First-principles data

optB88-vdW gives InGaZnO4 (R3m) (-3% uniaxial strain along [11-20]) a volume of 12 Å³ per atom.